Calculated properties

Calculations on EuHP4O12 in P-1 with r²SCAN yield a μ_Eu of 5.93 Bohr magnetons.
Calculations on NbV2In in P4/mmm with r²SCAN yield an average volume of niobium atoms by Bader partitioning of 18.2 Å3, an average volume of vanadium atoms by Bader partitioning of 14.0 Å3 and an average volume of indium atoms by Bader partitioning of 22.6 Å3.
With r²SCAN+rVV10, we obtain for NaZnSbSe3 in P2_1/m a convex hull distance ΔE_hull of 76 meV/atom, an energy of cohesion of 2.99 eV per atom, a crystallographic density D_x of 4.67 g/cc and a ΔE_f with SOC of -0.696 eV per atom.
Calculations on Yb4Ge3O9F6 in Cmcm with r²SCAN yield an occupation n_5d per Yb atom of 1.0, an occupied Yb 5d band center relative to the valence band maximum of -3.46 eV, an occupation n_4f per Yb atom of 13, an occupied Yb 4f band center relative to the valence band maximum of -1.28 eV, an occupation n_4s per Ge atom of 0.5 and an occupied Ge 4s band center relative to the valence band maximum of -7.07 eV.
With r²SCAN, we obtain for half-Heusler VCoSb a V spin moment magnitude (with SOC) of 1.56 Bohr magnetons, a Co spin moment magnitude (with SOC) of 0.73 Bohr magnetons and a total spin magnetic moment with spin-orbit coupling of 1.00 μB per formula unit.
With r²SCAN+rVV10, we obtain for K2CeMgTe4 in P2/m a volume of 34.5 A^3/atom.
Calculations on ordered Cs0.25Na0.75PaO3 in Im-3 with r²SCAN + spin-orbit coupling yield a valence-band spin splitting Δ_v of 0.00 meV, a linear-in-k valence-band spin-splitting parameter of 0.00 eV Å, a conduction-band spin splitting of 0.00 meV and a CB spin-splitting coefficient α of 0.00 eV Å.
Calculations on CsNCl in P2_1/c with r²SCAN+rVV10 yield a computed bandgap energy of 4.18 eV.
Calculations on GeBi2Po4 in R-3m with r²SCAN+rVV10 yield a valence-band separation E_v1 − E_v2 of 0.24 eV.
Calculations on Y4Ni3Au in Pmm2 with r²SCAN yield an interband ε_2 at 3 eV of 10 and an interband ε_2 at 5 eV of 4.6.
With r²SCAN, we obtain for Ca2TaPt3Si4 in P-4m2 an occupation n_5d per Ta atom of 4.2, an E_F-referenced center of mass of the occupied Ta 5d partial DOS of -2.39 eV, an occupation n_5d per Pt atom of 9.0, an E_F-referenced center of mass of the occupied Pt 5d partial DOS of -4.38 eV, an occupation n_3p per Si atom of 3.1 and an E_F-referenced center of mass of the occupied Si 3p partial DOS of -3.69 eV.
With r²SCAN+rVV10, we obtain for BaN in C2/m a volume of 29.4 A^3/atom.
Calculations on NbSeS in R3m with r²SCAN+rVV10 yield a ΔE_f of -1.12 eV per atom.
With r²SCAN, we obtain for Ag5Al7 in Pmm2 an interband ε_2 at 3 eV of 11 and an interband ε_2 at 5 eV of 2.9.
With r²SCAN, we obtain for Ba2Mg12Zn7 in P-6 a DOS at the Fermi level of 0.41 per eV per atom.
Calculations on WMo2 in P-1 with r²SCAN (remark: metallic, and in good metals electrons carry most of the heat) yield a K/μ of 2.09, a P-wave velocity V_P of 5.98 km s⁻¹, a transverse sound velocity of 3.23 km s⁻¹, an average speed of sound of 3.61 km s⁻¹, a Debye temp. of 428 K and a minimal lattice thermal conductivity (k_min) of 1.1 W m⁻¹ K⁻¹.
Calculations on CuMg30TiO32 in P4/mmm with r²SCAN+U yield a Ti–O nearest-neighbor distance of 1.95 Å, a Mg–O nearest-neighbor distance of 2.01 Å and a Cu–O nearest-neighbor distance of 2.20 Å.
Calculations on TiVMoAl in F-43m with r²SCAN yield a DOS at the Fermi level of 0.37 per eV per atom.
Calculations on EuOsIrSi2 in I-4m2 with r²SCAN yield a ratio of absorption cross-section to particle volume for a small sphere suspended in water at wavelengths of 400 to 700 nm of 16 μm²/μm³ and a ratio of absorption cross-section to particle volume for a small sphere suspended in water at wavelengths of 700 to 1350 nm of 8.6 μm²/μm³.
Calculations on InAlWO6 in P-31c with r²SCAN yield a valence-band separation E_v1 − E_v2 of 0.00 eV.
With r²SCAN, we obtain for MnPd3Sn in C2/c a Mn 3d partial density of states at the Fermi level per eV per Mn atom of 0.24, a Pd 4d partial density of states at the Fermi level per eV per Pd atom of 0.21, a Sn 5s partial density of states at the Fermi level per eV per Sn atom of 0.060 and a Sn 5p partial density of states at the Fermi level per eV per Sn atom of 0.44.
With r²SCAN+rVV10, we obtain for Nb2CSb2 in R-3m (remark: elastically unstable) a crystallographic density D_x of 7.40 g/cc.
Calculations on C13H9NO5 in P-1 with HSE yield a computed bandgap energy of 3.60 eV.
With r²SCAN, we obtain for Ca2Pt2Ge in C2/c an occupation n_5d per Pt atom of 9.2, an E_F-referenced center of mass of the occupied Pt 5d partial DOS of -3.58 eV, an occupation n_4s per Ge atom of 1.6, an E_F-referenced center of mass of the occupied Ge 4s partial DOS of -8.88 eV, an occupation n_4p per Ge atom of 3.4 and an E_F-referenced center of mass of the occupied Ge 4p partial DOS of -3.42 eV.
Calculations on CdBiSb in P1 with r²SCAN+rVV10 yield a computed bandgap energy of 0.00 eV.
Calculations on C24H30N2O6 in P1 with r²SCAN+rVV10 yield a ΔE_f of -0.23 eV per atom.
Calculations on YbPuO4 in R-3m with r²SCAN yield an effective density of states in the valence band at 300 K of 7.9e+19 per cm³, a VB1–VB2 splitting in the spin channel of the VBM of 0.00 eV and an energy separation between the spin-up and spin-down valence-band maxima of 1.07 eV.
With r²SCAN+rVV10, we obtain for Au2InSnBi in C2/m a R at λ = 450 nm of 69 %, a R at λ = 550 nm of 70 %, a R at λ = 633 nm of 72 % and a R at λ = 650 nm of 72 %.
With r²SCAN+rVV10, we obtain for VP2H8Br6 in I4/m a J_s of 0.039 T.
With r²SCAN, we obtain for ordered Rb0.5K0.5RhO2 in P-6m2 a computed minimum direct band gap of 2.05 eV.
Calculations on GdInTeO6 in P312 with r²SCAN shifted to the HSE06 gap yield a threshold energy for direct absorption of 1 per micrometer of 4.89 eV, a computed onset energy in excess of the band gap E_g of 0.34 eV, a threshold energy for direct absorption of 10 per micrometer of 5.65 eV, an α_direct at λ = 589 nm of 0.00 per μm and an ideal PCE at 0.5 μm absorber thickness (direct transitions only) of 0.0 %.
With r²SCAN, we obtain for Ni3InN in Pm-3m an incompressibility of 203 GPa.